DFT results

Calculations on a free-standing (100) film of 8 cation layers cut from tetragonal (P42/nmc) ZrO2 (indexed on a 3.6 × 3.6 × 5.2 Å cell, with 2 H2O taken up on each face per 37 Å² cell) with one-shot HSE06 on r²SCAN+rVV10 orbitals and geometries (remark: the same calculation in r2SCAN+rVV10 missed its lab check) yield a surface formation energy (mean of both faces, relative to the crystal and free H2O at 0 K) of 0.2 J m-2.
Calculations on a slab model of the orthorhombic Pca21 HfO2 (101) surface (free-standing, 12 cation layers) (polar along c, 1×2 lateral cell, O²⁻ excess on the positive face and equal deficit on the negative face, each 1 per 73 Å²) with r²SCAN on r²SCAN+rVV10 geometries (remark: not checked against measurements) yield a surface formation energy (mean of both faces) of 1.9 J m-2, a relative energy ΔE referenced to monoclinic P21/c bulk of 423.0 meV per cation, a bulk energy difference ΔE, parent phase minus monoclinic (P21/c) phase of 61.7 meV per cation, a total-energy difference from the pristine slab per charge pair introduced at the surfaces (negative = stabilizing) of -2.944 eV and an E_vac at the face with positive polarisation charge referenced to E_vac at the face with negative polarisation charge of 0.83 eV.
With r²SCAN+rVV10//rev-vdW-DF2, we obtain for the (311) surface of PtAl2 (Fm-3m) (outer planes as cut: Al/Al/Pt/Al at depths of 0.0/0.9/1.3/1.8 Å) (remark: not checked against measurements) a surface formation energy (at mid-range chemical potentials) of 1.7 J m-2.
Calculations on a free-standing (001) slab of tetragonal (P42/nmc) Hf0.5Zr0.5O2 with 12 cation layers (Miller indices referred to a 3.6 × 3.6 × 5.2 Å cell, alternating Hf and Zr planes, clean surface) with LDA on r²SCAN+rVV10 geometries (remark: not checked against measurements) yield a surface formation energy (mean of both faces) of 1.7 J m-2, a relative energy ΔE referenced to monoclinic P21/c bulk of 310.9 meV per cation, a bulk energy difference ΔE, parent phase minus monoclinic (P21/c) phase of 84.5 meV per cation and an absolute vacuum-level difference between the two surfaces of 0.00 eV.
With r²SCAN+rVV10, we obtain for free-standing TiO2 in the rutile structure (P42/mnm, (001) slab, thickness = 10 cation layers) (both faces substituted, each with 4 × (NH instead of O) per 84 Å², 2×2 cell) (remark: not checked against measurements) a surface formation energy (mean of both faces, relative to the crystal and free NH3 and H2O at 0 K) of 2.5 J m-2 and a total-energy change per substitution of NH for O on the bare film, with uptake of NH3 and release of H2O (negative when energetically favoured) of 1.072 eV.
Calculations on the orthorhombic Ni2Si(101) surface (Pnma) (outer planes as cut: Si/Si/Ni/Ni at depths of 0.0/0.8/1.1/1.4 Å, axes: 5.0 × 3.7 × 7.0 Å) with RPBE//rev-vdW-DF2 (remark: not checked against measurements) yield a surface formation energy (at mid-range chemical potentials) of 1.8 J m-2.
With GGA-PBEsol, we obtain for the hexagonal Ru(0001) surface (P63/mmc) (reconstruction not included) (remark: not checked against measurements) a surface formation energy of 3.0 J m-2.
With optB88-vdW//rev-vdW-DF2, we obtain for the (111) surface of ScSi (Cmcm) (outer planes as cut: Si/Sc/Sc/Si at depths of 0.0/0.1/0.7/0.9 Å, axes: 4.0 × 9.9 × 3.7 Å) (remark: not checked against measurements) a surface formation energy of 1.4 J m-2.
Calculations on a free-standing (10-10) film of 6 cation layers cut from wurtzite (P63mc) GaN (2×1 cell, with 1 H2O taken up on each face per 33 Å² cell) with LDA on r²SCAN+rVV10 geometries (remark: the same calculation in r2SCAN+rVV10 missed its lab check) yield a surface formation energy (mean of both faces, relative to the crystal and free H2O at 0 K) of 0.7 J m-2 and a [E(slab + n H2O) − E(bare slab) − n E(H2O)]/n of -2.595 eV.
Calculations on the (110) surface of Al3Sc (Pm-3m) (outer planes as cut: AlSc/Al2/AlSc/Al2 at depths of 0.0/1.4/2.9/4.3 Å) with rev-vdW-DF2 (remark: not checked against measurements) yield a surface formation energy (at mid-range chemical potentials) of 1.7 J m-2, a surface formation energy (Al-poor limit) of 1.6 J m-2 and a surface formation energy (Al-rich limit) of 1.8 J m-2.
Calculations on a freestanding (0001)-oriented α-Al2O3 (corundum structure, R-3c) film 8 cation layers thick (indices w.r.t. 4.8×4.8×13.0 Å cell, O swapped for 2 Cl on both sides, 1× per side per 20 Å²) with r²SCAN on r²SCAN+rVV10 geometries (remark: not checked against measurements) yield a surface formation energy (mean of both faces, relative to the crystal and free HCl and H2O at 0 K) of 1.6 J m-2, an energy relative to the bulk α (corundum, R-3c) phase and free HCl and H2O at 0 K of 245.9 meV per cation, an energy of the exchange reaction between the bare film and HCl, evolving H2O, per O replaced by 2 Cl (negative if exothermic) of -0.371 eV and an absolute vacuum-level difference between the two surfaces of 0.00 eV.
Calculations on an unsupported (110) thin film of fluorite-structured CeO2 (Fm-3m) with 8 cation layers (each surface carrying 2 added HF per 42 Å²) with r²SCAN on r²SCAN+rVV10 geometries (remark: not checked against measurements) yield a surface formation energy (mean of both faces, relative to the crystal and free HF at 0 K) of -0.1 J m-2, an energy relative to the bulk cubic (fluorite, Fm-3m) phase and free HF at 0 K of -17.9 meV per cation and a [E(slab + n HF) − E(bare slab) − n E(HF)]/n of -1.654 eV.